The etch reaction CoCl2(s) + H(Me2amd)(g) → CoCl(Me2amd)(g) + HCl(g) (Me2amd = N,N'-dimethylacetamidinate) of CoCl$_{2}$(s) (R-3m) was studied in r²SCAN+rVV10, where its overall reaction energy per atom removed equals 2.39 eV.
HCOO on CO/Rh(111) at a precoverage of 9.9 CO/nm² (surface cell area 1.01 nm²) was studied in rev-vdW-DF2 (remark: this method missed its lab check on clean surfaces), where its formation energy relative to H$_{2}$O(g), CH$_{4}$(g) and H$_{2}$(g) equals 1.71 eV and its coverage-induced change in adsorption energy from the clean surface (positive if weaker) equals 0.58 eV.
An O atom (bonded to 3 In and 1 Zn at 1.96 to 2.34 Å) in amorphous InGaZnO4 (cooled at 270 K/ps) (defect-free, quenched sample 1) was studied in r²SCAN with semicore states (remark: such values missed their lab check; a learned potential made the glass), where its ¹⁷O NMR quadrupolar coupling parameter C_Q equals -3.46 MHz.
the gas-phase reaction Mg(SMe)2 → Mg(SMe) + SMe was studied in a collision-limit estimate on PBE0-D3(BJ) (remark: not checked against measurements), where its maximum possible log10 k∞ at 200 °C, k∞ in s⁻¹ equals -14.4, its maximum possible log10 k∞ at 300 °C, k∞ in s⁻¹ equals -8.7 and its maximum possible log10 k∞ at 400 °C, k∞ in s⁻¹ equals -4.7.
Al on Zr's site in a stack of orthorhombic Hf0.5Zr0.5O2 between W(001) electrodes with 6.0 more O per nm² (host: orthorhombic Hf$_{0.5}$Zr$_{0.5}$O$_{2}$, site coordination: 7 O, separation from the outer electrode plane at interface 1: 8.1 Å, density: 7.5×10¹³ cm⁻²) was studied in LAK (remark: one site in one model), where its charge state at the electrode Fermi level equals -1 e, its Bader electrons gained by the electrode from the defect equals -0.38 and its atoms-in-molecules (AIM) net charge on the aluminum atom equals 2.60 e.
Within RPBE ΔSCF on r²SCAN+rVV10 geometries, a surface Mo atom (bonded to 10 Mo, and to N of the adsorbate; 0.2 Å above the adsorbate-free surface's top heavy atom; one of 3 alike) beside intact adsorbed HfCp(NMe2)3 on uncovered (110) face of molybdenum (surface coverage 0.89 nm⁻²) (remark: its lab check passed, but had no case like this) is found to have a Mo 3d5/2 binding energy (referenced to the Fermi level, calibrated to one measured line) of 227.84 eV and a Mo 3d5/2 relative binding energy (substrate line set to zero) of -0.06 eV.
an untwisted (0°) bilayer of SnSe$_{2}$ atop ZrSe$_{2}$ with the stacking sequence AbC AbC (site order bottom to top, uppercase = anion, coherently strained layers) was studied in HSE06-D3(BJ) on r²SCAN+rVV10 geometries (remark: not checked against measurements), where its dipole potential step (upper vacuum relative to lower vacuum) equals -18.2 mV.
The reaction Ga(C2H5)3(g) → Ga(C2H5)2* + C2H5* (dissociative adsorption; Ga(C2H5)2 goes to the N atom and C2H5 to the Al atom) at two bonded surface atoms (bare Al and bare N) on adsorbate-free AlN(10$\bar{1}$0) (1.23 nm² surface cell) was studied in r²SCAN+rVV10 (remark: not checked against measurements), where its adsorption energy before reaction (negative if bound) equals -2.64 eV and its overall reaction energy, from the separated reactants to the product equals -2.90 eV.
A Si atom (in Cl2HSi; bonded to H and 2 Cl, and to Si of the surface) of reacted SiHCl3 (split into Cl2HSi (on Ni and Si) and Cl (on Si)) on clean (010)-oriented NiSi surface (Pnma convention, b shorter than a and c) (surface coverage 0.89 nm⁻²) was studied in r²SCAN ΔSCF on r²SCAN+rVV10 geometries (remark: its lab check passed, but had no case like this; the thin slab distorts; the surface is metastable, as it has a lower form; other products may be lower), where its Si 2p3/2 binding energy (referenced to the Fermi level, calibrated to one measured line) equals 101.42 eV, its Si 2p3/2 relative binding energy (substrate line set to zero) equals 1.85 eV, its initial-state part of BE(Si 2p3/2) − BE(substrate Si 2p3/2) equals 0.90 eV and its final-state relaxation term in BE(Si 2p3/2) − BE(substrate Si 2p3/2) equals 0.95 eV.
Within optB88-vdW//rev-vdW-DF2, the dissociation step *CCCCC → *CCCC + *C on the Al-terminated (110) facet of Al$_{3}$Ta (remark: not checked against measurements) is found to have a reaction energy relative to isolated adsorbed species, without coadsorbate interactions of 0.67 eV.
Within transition-state theory on ωB97M-V//r²SCAN+rVV10 with a CCSD(T) cluster correction, the reaction H2(g) + Cl* → H* + HCl(g) (exchange with a surface group; the two bonds swap partners) at a surface Si atom on Cl-covered Si$_{0.75}$Ge$_{0.25}$(001)-(2×1) under −1.0% epitaxial strain, commensurate with Si (2.36 nm² surface cell) (remark: not checked against measurements; one random arrangement of the alloy) is found to have a decadic logarithm of the rate per available site in 1/s, from the gas phase over the barrier, at 1 Torr and 400 °C of -12.0, a decadic logarithm of the rate per available site in 1/s, from the gas phase over the barrier, at 1 Torr and 600 °C of -8.3, a decadic logarithm of the rate per available site in 1/s, from the gas phase over the barrier, at 1 Torr and 800 °C of -5.9 and a decadic logarithm of the rate per available site in 1/s, from the gas phase over the barrier, at 1 Torr and 1000 °C of -4.3.
Within RPBE, adsorbed BH$_{3}$ on bare Ru(0001) (intact molecule, surface coverage 0.99 nm^-2) is found to have a minimum B-Ru distance between adsorbate B and surface Ru of 2.16 Å.
A Zn atom (bonded to 3 O and 1 H; to 4 O without the defect; 1.80 Å from the defect) at interstitial H (charge -1; as H on metal; nearest metals Zn at 1.6 Å, Zn at 1.8 Å, Zn at 1.8 Å, Zn at 2.5 Å and Zn at 3.3 Å) in a-InZnO (In:Zn = 1:3) was studied in r2SCAN meta-GGA (remark: such values missed their lab check; a learned potential made the glass; usually not the lowest form at this charge), where its ⁶⁷Zn NMR quadrupolar coupling parameter C_Q equals 31.9 MHz and its electric field gradient asymmetry parameter equals 0.36.
Within r²SCAN+rVV10, a C atom (in C12H31MoN4; bonded to N and 3 C; C-N 1.48 Å, C-C 1.52 to 1.53 Å) of the adsorbed product of the step O-H* + Mo(NtBu)2(NMe2)2 → O-Mo(NtBu)(NHtBu)(NMe2)2* on (101) face of alpha-cristobalite SiO$_{2}$ carrying 4.9 hydroxyls per square nanometre as single silanols (surface coverage 0.61 nm⁻²) (remark: the product may have lower forms) is found to have a z − z(top heavy atom of the adsorbate-free surface) of 2.3 Å.
Within rev-vdW-DF2//r²SCAN+rVV10, the etch step H2O2(g) → OH (on the site's neighbour Si) + OH (on the site's own Si), with the surface's Si-Si parted (the first reaction of H2O2 near the Si-O back bond of (*O)2(*SiH)SiH; O inserted in two of its back bonds) on Si(100)-(2×1), with one H on each dimer atom (1.18 nm² cell) (remark: r2SCAN+rVV10 missed its lab check on barriers; another bond may react more easily) is found to have a barrier height ΔE‡ above the adsorbed pre-reaction complex of 0.32 eV, a transition-state energy relative to the separated reactants of 0.02 eV, an E$_{a}$ (reverse) of 5.71 eV and an effective barrier (largest energy rise from an earlier to a later state along the pathway) of 0.32 eV.
HMe-amd adsorbed on Ni-terminated δ-Ni2Si(100) (axes b < a < c) (HMe-amd: N,N'-dimethylacetamidine) was studied in optB88-vdW//rev-vdW-DF2 (remark: the same calculation in rev-vdW-DF2 missed its lab check on binding energies), where its adsorption Gibbs free energy ΔG$_{ads}$(T, p) at T = 200 °C and p = 10 Pa, harmonic approximation equals -0.53 eV, its adsorption Gibbs free energy ΔG$_{ads}$(T, p) at T = 300 °C and p = 10 Pa, harmonic approximation equals -0.23 eV and its adsorption Gibbs free energy ΔG$_{ads}$(T, p) at T = 400 °C and p = 10 Pa, harmonic approximation equals 0.06 eV.
The reaction O-H* + MoCl5 → O-MoCl4* + HCl on amorphous WO3 with 4.1 OH per nm² (a model of tungsten's native oxide) (1.46 nm² cell) was studied in rev-vdW-DF2//r²SCAN+rVV10 (remark: r2SCAN+rVV10 missed its lab check on barriers; a lower path may exist; one patch of a glass that a learned potential made), where its barrier height measured from the adsorbed state equals 1.10 eV and its transition-state energy relative to the separated reactants equals -0.10 eV.
Within r²SCAN + dilute-defect thermodynamics, a Nb-site vacancy in tetragonal Al$_{3}$Nb (niobium trialuminide) (I4/mmm, no. 139) (D0₂₂ phase) (remark: not checked against measurements) is found to have an effective defect formation energy in the stoichiometric compound at low temperature of 1.88 eV.
4H-SiC (space group P6₃mc) in which Ge replaces 6.25% of the Si atoms (3.0×10²¹ cm⁻³) (periodically repeated neutral dopants, h site coordinated by 4 C, r2SCAN lattice constants of the pristine host, site symmetry 3m, no SOC) was studied in r2SCAN meta-GGA (remark: not checked against measurements; another form is close in energy, and other methods may prefer it), where its free carriers per dopant in the host bands equals 0.00.
the reaction Rh(acac)3* → Rh(acac)2* + acac* on Si-terminated MnP-type RhSi(011) (axes b < a < c) precovered with 2.5 N(CH3)2 per nm² (1.58 nm² cell, acac: acetylacetonate) was studied in optB88-vdW//rev-vdW-DF2 (remark: the same calculation in rev-vdW-DF2 missed its lab check on clean surfaces' barriers; a lower path may have been missed), where its activation energy (E$_{a}$) relative to the adsorbed reactant state equals 1.23 eV.
Within r2SCAN meta-GGA, the vacancy–H complex (V$_{\mathrm{Ti}}$–H$_{\mathrm{i}}$) in anatase (titanium(IV) oxide) (most favourable atomic arrangement for each defect charge) (remark: not checked against measurements) is found to have a lowest principal elastic dipole moment at charge -3 and E$_{F}$ = E$_{v}$ (positive sign: defect expands the lattice) of -2.0 eV, a P$_{2}$ (principal elastic dipole components ordered P$_{1}$ ≤ P$_{2}$ ≤ P$_{3}$, positive = expansive), q = -3, E$_{F}$ = E$_{VBM}$ of 10.3 eV and a largest eigenvalue of the defect force-dipole tensor at charge -3, with the Fermi level at the valence band edge (positive when the defect expands the lattice) of 11.8 eV.
An O atom (bonded to 3 In and 1 Zn; 2.63 Å from the defect) at interstitial H (charge -1; as H on metal; nearest metals In at 1.8 Å, Zn at 2.2 Å, Zn at 2.5 Å, Zn at 3.2 Å and In at 3.3 Å) in amorphous In-Ga-Zn oxide (In:Ga:Zn = 5:1:6) was studied in r2SCAN meta-GGA (remark: such values missed their lab check; a learned potential made the glass; usually not the lowest form at this charge), where its ¹⁷O NMR quadrupolar coupling parameter C_Q equals -2.45 MHz and its electric field gradient asymmetry parameter equals 0.77.
Within HSE06 hybrid DFT, an Al atom (bonded to 5 O at 1.80 to 2.06 Å; 5.9 Å into the amorphous Al2O3 from the interface) in a stack of Al$_{2}$O$_{3}$/GaAs(001) stack (As-terminated substrate) (remark: one small model of the interface) is found to have a ground-state intrinsic atomic orbital (IAO) charge on the aluminum atom of 1.35 e.
Au diffusion via vacancies in cubic Al$_{3}$Sc (scandium trialuminide) (Pm$\bar{3}$m, no. 221) (substitutional on the Al site, paired with V_Al) was studied in PBEsol on r²SCAN geometries (remark: the same calculation in r2SCAN missed its lab check), where its Q at fixed vacancy concentration equals 1.24 eV.